Calculated properties

Task: estimate the scalar-relativistic PBE0 result for the Se + Br system (two neutral atoms in free space) (lowest electronic state found, relative to the separate atoms) (remark: not checked against measurements).
Answer: V(r = 0.7 Å) 597.0 eV, V(r = 0.8 Å) 353.0 eV, V(r = 0.9 Å) 221.2 eV, V(r = 1 Å) 143.9 eV, V(r = 1.1 Å) 94.80 eV and V(r = 1.2 Å) 62.17 eV

Q: What does ωB97X-D3(BJ) give for gaseous MoOClBr⁻ (doublet, anion of: bromochlorooxomolybdenum)?
A: The Hirshfeld charge q(Mo) is 0.21 e, the Hirshfeld charge q(O) is -0.42 e, the Hirshfeld charge q(Cl) is -0.39 e, the Hirshfeld charge q(Br) is -0.40 e, the Hirshfeld spin population on the Mo atom is 0.92 and the Hirshfeld spin population on the O atom is -0.03.